DFT results

Q: What does DFT (PBEsol) give for Mg₂PtSi [P6₃/mmc]?
A: The electron–phonon coupling constant times mean square phonon energy is 150 meV² and the Allen–Dynes logarithmic average frequency is 17.2 meV.